MgLa2GeO6 [R-3], Cr substituting for Ge, 1 in 4 | GAM | net spin moment of the cell: 2 μB | largest spin moment on one atom: 2.171 μB
In4GaP5 [I-4], neutral In vacancy, 30-atom cell | r2SCAN+rVV10 | net spin moment of the cell: 3 μB | largest spin moment on one atom: 0.417 μB
Hf2NbO8Ti [Cmmm, no. 65], neutral oxygen vacancy (next to 2 Hf and 1 Ti), 24-site supercell | r2SCAN+D3(BJ) | net spin moment of the cell: 2 μB | largest spin moment on one atom: 0.676 μB
silicon dioxide [Pnnm, no. 58], aluminum on the silicon site, 1 out of 16 | PBEsol | net spin moment of the cell: 1 μB | largest spin moment on one atom: 0.166 μB
Al8PAs5Sb2 [Cm], neutral Al vacancy (site 3 of 8), 32-atom cell | PBEsol (remark: doubtful: the moment doesn't fit the electron count, so bands are partly filled on this k-mesh) | net spin moment of the cell: 0.635 μB | largest spin moment on one atom: 0.140 μB
ivsite (HNa3O8S2), nitrogen on the oxygen site (site 2 of 8), 1 out of 32 | LDA | net spin moment of the cell: 1 μB | largest spin moment on one atom: 0.222 μB
AlF5H2K2O [Cmcm, no. 63], zinc on the aluminum site, 1 out of 4 | r²SCAN | net spin moment of the cell: 1 μB | largest spin moment on one atom: 0.273 μB
Ba2HO6Os [Cm, no. 8], neutral oxygen vacancy (site 1 of 5), 30-site supercell | r²SCAN (remark: not the ground state) | net spin moment of the cell: 3 μB | largest spin moment on one atom: 0.435 μB